WC predicts that cubic LaAlO₃ (+1.12% shear strain between [001] and [110]) (remark: without LO-TO splitting) has a highest zone-center phonon frequency of 694 cm⁻¹.
DFT-LDA gives ordered Sc₀.₇₅In₀.₂₅N (space group Fmmm, No. 69) a calculated band gap of 0.6 eV.